Rb2LiYCl6 (Fm-3m): theory against experiment

Lattice constant a: calculated: HSE06 10.4 Å | expt.: 10.344 Å (elpasolite (cubic K2NaAlF6 type), powder X-ray diffraction)